{"compound": "η-carbide Mo3Mn3C", "method": "r²SCAN", "bulk modulus [GPa]": 182}
{"compound": "Sc4Zn3Ge", "space_group": "R-3m", "method": "r²SCAN", "bulk modulus [GPa]": 84}
{"compound": "Sc4GaC2As", "space_group": "P-6m2", "method": "r²SCAN", "bulk modulus [GPa]": 104}
{"compound": "Ca2Cu4ZnGe3", "space_group": "P-4m2", "method": "r²SCAN", "bulk modulus [GPa]": 86}
{"compound": "Rh5CuAl6", "space_group": "Immm", "method": "r²SCAN", "bulk modulus [GPa]": 199}
{"compound": "CaRhIr2B2", "space_group": "Cmmm", "method": "r²SCAN", "bulk modulus [GPa]": 231}
{"compound": "Ca2ScO3", "space_group": "Immm", "method": "r²SCAN", "bulk modulus [GPa]": 138}
{"compound": "ZrPd2Pt", "space_group": "P4/mmm", "method": "r²SCAN", "bulk modulus [GPa]": 205}